Simulation summary

1. AlYGeO$_{5}$ (Pbam, #55), Sb$_\text{Ge}$ defect, 1/4 substitution: AM05 total spin moment per cell 1 μ_B, highest spin magnetic moment among all atomic sites 0.244 μ_B
2. SnSb$_{2}$Te$_{4}$ (R-3m, #166), Co$_\text{Sn}$ defect, 1/4 substitution: r2SCAN+rVV10 (remark: doubtful: the moment doesn't fit the electron count, so bands are partly filled on this k-mesh) total spin moment per cell 2.405 μ_B, highest spin magnetic moment among all atomic sites 1.973 μ_B
3. SiS$_{2}$ (P2$_{1}$/c, #14), In$_\text{Si}$ defect, In doping level: 12.5%: DFT-r2SCAN total spin moment per cell 1 μ_B, highest spin magnetic moment among all atomic sites 0.257 μ_B
4. In4P3As (P-4m2), neutral In vacancy (next to 4 P), 32-atom cell: DFT-r2SCAN (remark: doubtful) total spin moment per cell 0.917 μ_B
5. ScNaRb$_{2}$Br$_{6}$ (I4/m, #87), neutral H$_\text{i}$ defect, supercell size: 30 atoms: DFT-r2SCAN total spin moment per cell 1 μ_B
6. Bi$_{2}$LuO$_{4}$At (P4/mmm, #123), Pb$_\text{Bi}$ defect, 1/8 substitution: BEEF-vdW (remark: doubtful) total spin moment per cell 0.332 μ_B, highest spin magnetic moment among all atomic sites 0.077 μ_B
7. wolframite-type MoNiO$_{4}$, Cr$_\text{Ni}$ defect, 1/4 substitution: mTASK (remark: not the ground state; doubtful: the moment doesn't fit the electron count, so bands are partly filled on this k-mesh) total spin moment per cell 8.687 μ_B, highest spin magnetic moment among all atomic sites 3.139 μ_B
8. ordered Sc$_{0.5}$In$_{0.5}$N (Pmmm, #47), neutral V$_\text{In}$ defect (site 1 of 2), supercell size: 24 atoms: DFT-PBEsol (remark: doubtful: the moment doesn't fit the electron count, so bands are partly filled on this k-mesh) total spin moment per cell 1.404 μ_B, highest spin magnetic moment among all atomic sites 0.306 μ_B
9. monoclinic As2Se3 (P21/c), I substituting for Se (site 2 of 3), 1 in 24: r2SCAN+D3(BJ) total spin moment per cell 1 μ_B, highest spin magnetic moment among all atomic sites 0.333 μ_B
10. Ga5AlP6 (P-4m2), Si substituting for Ga (site 3 of 3), 1 in 20: r2SCAN+D3(BJ) (remark: doubtful) total spin moment per cell 0.469 μ_B, highest spin magnetic moment among all atomic sites 0.055 μ_B
11. Cs3Ca3SeI8 (Cm), far pair: DFT-r2SCAN total spin moment per cell 2 μ_B, highest spin magnetic moment among all atomic sites 0.723 μ_B
12. Cu2CdSiS2Se2 (C2), Bi substituting for Cd, 1 in 4: DFT-r2SCAN (remark: doubtful: the moment doesn't fit the electron count, so bands are partly filled on this k-mesh) total spin moment per cell 0.778 μ_B, highest spin magnetic moment among all atomic sites 0.240 μ_B
13. GaAl$_{2}$B$_{3}$N$_{6}$ (P31m, #157), neutral V$_\text{B}$ defect, supercell size: 36 atoms: mBJ total spin moment per cell 3 μ_B, highest spin magnetic moment among all atomic sites 0.546 μ_B
14. monoclinic Cs₂IrF₂Br₄ (C2/m), Bi-for-Ir substitution, 1 out of 4: DFT-r2SCAN total spin moment per cell 3.944 μ_B, highest spin magnetic moment among all atomic sites 0.688 μ_B
15. Al$_{7}$Cu$_{4}$Co$_{3}$ (P4/mmm, #123), Zn$_\text{Al}$ defect (site 1 of 4), Zn doping level: 7.14%: DFT-PBEsol (remark: doubtful) total spin moment per cell 1.376 μ_B
16. Cr$_{2}$ZnBaO$_{8}$ (R-3, #148), neutral V$_\text{Ba}$ defect, supercell size: 48 atoms: PBEsol+U total spin moment per cell 1.999 μ_B, highest spin magnetic moment among all atomic sites 0.110 μ_B
17. AgKCl$_{3}$ (C2/c, #15), neutral V$_\text{Ag}$ defect, supercell size: 30 atoms: vdW-DF (remark: doubtful) total spin moment per cell 1 μ_B, highest spin magnetic moment among all atomic sites 0.151 μ_B
18. Li$_{3}$HTeO$_{4}$ (P2$_{1}$/m, #11), neutral V$_\text{Te}$ defect, supercell size: 36 atoms: DFT (LDA) total spin moment per cell 2 μ_B, highest spin magnetic moment among all atomic sites 0.713 μ_B
19. SnCdO$_{3}$ (R32, #155), Ag$_\text{Cd}$ defect, 1/6 substitution: rSCAN total spin moment per cell 1 μ_B, highest spin magnetic moment among all atomic sites 0.397 μ_B
20. ZnInBr$_{3}$ (P1, #1), neutral Zn$_\text{In}$ defect (site 2 of 2), supercell size: 30 atoms: DFT-PBEsol total spin moment per cell 1 μ_B
21. ordered Ga$_{0.625}$Al$_{0.375}$P$_{0.625}$As$_{0.375}$ (Pm, #6), neutral Ga$_\text{As}$ defect (site 1 of 3), supercell size: 32 atoms: DFT (LDA) (remark: doubtful) total spin moment per cell 0.000 μ_B
22. Ti$_{4}$HfN (P-1, #2), Fe$_\text{Ti}$ defect (14-fold site), 1/24 substitution: HISS total spin moment per cell 2.273 μ_B, highest spin magnetic moment among all atomic sites 2.910 μ_B
23. BiYO$_{2}$F$_{2}$ (P-4m2, #115), neutral V$_\text{Y}$ defect, supercell size: 24 atoms: DFT-PBEsol total spin moment per cell 1 μ_B, highest spin magnetic moment among all atomic sites 0.142 μ_B
24. MgBaF$_{4}$ (Cmcm, #63), Au$_\text{Mg}$ defect, 1/4 substitution: DFT-PBEsol total spin moment per cell 1 μ_B, highest spin magnetic moment among all atomic sites 0.584 μ_B
25. ordered Mg$_{0.25}$Cd$_{0.5}$Zn$_{0.25}$O (Cm, #8), N$_\text{O}$ defect (site 6 of 8), N doping level: 12.5%: r2SCAN+D3(BJ) total spin moment per cell 1 μ_B, highest spin magnetic moment among all atomic sites 0.646 μ_B
26. ilmenite-type ZnTiO3 (R-3), Hf substituting for Zn, 25% Hf: MS1 total spin moment per cell 2 μ_B, highest spin magnetic moment among all atomic sites 0.737 μ_B
27. Al$_{2}$FeLaO$_{6}$ (R3, #146), F$_\text{O}$ defect (site 1 of 2), F doping level: 16.7%: rSCAN (remark: not the ground state) total spin moment per cell 4 μ_B, highest spin magnetic moment among all atomic sites 3.588 μ_B
28. pyrite-type SiN$_{2}$, Se$_\text{N}$ defect, 1/16 substitution: AM05 total spin moment per cell 1 μ_B, highest spin magnetic moment among all atomic sites 0.297 μ_B
29. MgBiO3 (R3), Pb substituting for Bi (site 1 of 2), 25% Pb: DFT-PBEsol total spin moment per cell 0.989 μ_B, highest spin magnetic moment among all atomic sites 0.170 μ_B
30. nevskite (BiSe) (P-3m1, #164), Si$_\text{Bi}$ defect (site 2 of 3), Si doping level: 5.56%: DFT-HSE06 (remark: doubtful: a missing or small moment may come from starting with too little spin, or none) total spin moment per cell 0.000 μ_B, highest spin magnetic moment among all atomic sites 0.000 μ_B
31. Ba3GeO5 (P-43m), Cs substituting for Ba, 1 in 12: DFT-PBEsol (remark: doubtful: the moment doesn't fit the electron count, so bands are partly filled on this k-mesh) total spin moment per cell 0.602 μ_B, highest spin magnetic moment among all atomic sites 0.367 μ_B
32. B2 CoSi, In$_\text{Co}$ defect, In doping level: 3.12%: DFT-PBEsol (remark: doubtful) total spin moment per cell 11.87 μ_B